First-principles data

We ran DFT (PBE) on La2NiSnO6 (space group P21/c) (+1.5% biaxial strain in the (001) plane) and found that its largest atomic spin magnetic moment is 1.546 Bohr magnetons, its strain energy per atom is 3.823 meV per atom and its mean in-plane stress σ_∥ (positive = tensile) is 3.057 GPa.
When NbVW2 (space group P2/m) (+2.4% uniaxial strain along [010]) is calculated with DFT (PBE), the a-axis lattice constant is 2.730 Å, the unit cell dimension b is 4.574 Å, the lattice parameter c is 5.211 Å, the density is 13.26 g cm⁻³, the average nearest-neighbor distance ⟨d_NN⟩ is 2.702 Å and the shortest W nearest-neighbour distance is 2.682 Å.
When Y2PdInSn4 (space group P4/mmm) is calculated with DFT (PBEsol), the density of states within about 0.2 eV of the Fermi energy is 0.481 states/eV per atom.
We ran DFT (PBE) on Pb3Hf2TiO9 (space group P4/mmm) (at 12 GPa) and found that its atomic volume is 13 Å3/atom.
When titanium dioxide (TiO2) (space group P42/nmc) (on the lattice of HfO2) is calculated with optB88-vdW, the calculated bandgap is 1.8 eV. In experiments on unstrained TiO2 (phase not stated), the band gap is 3.2 eV (bulk).
When vanadium disulfide (VS2) (space group Pa-3) is calculated with MACE-MPA-0 (machine-learned potential), the energy relative to the P42/mnm phase is 73.70 meV per atom.
We ran DFT (PBE) on CaCdCo4O8 (space group F-43m) (+1% biaxial strain in the (001) plane) and found that its atomic volume is 11 Å3/atom.
When HfNb2TiO8 (space group Cmm2) (+3% uniaxial strain along [001], other dimensions held) is calculated with DFT-LDA (remark: doubtful), the density of states within about 0.4 eV of the Fermi energy is 0.577 states/eV per atom.